With PBE, we obtain for WRe (space group Cmmm) (+2% biaxial strain in (100), no Poisson relaxation) a density of states within about 0.2 eV of the Fermi level of 0.889 states/eV per atom, a mean Fermi velocity of 6.429 10⁵ m/s, an energy relative to the unstrained cell of 27.27 meV/atom and a mean in-plane stress, positive in tension of 13.10 GPa.

Calculations on TaMo (space group Cmmm) with PBE yield a density of states within about 0.2 eV of the Fermi level of 0.712 states/eV per atom and a mean Fermi velocity of 6.627 10⁵ m/s.

With r2SCAN, we obtain for Al2PN (space group P-4m2) (remark: doubtful) a density of states within about 0.2 eV of the Fermi level of 0.044 states/eV per atom.

With TPSS, we obtain for Pd<sub>4</sub>SiGe<sub>3</sub> (space group Pm) (at 10 gigapascals) a density of states within about 0.2 eV of the Fermi level of 0.241 states/eV per atom.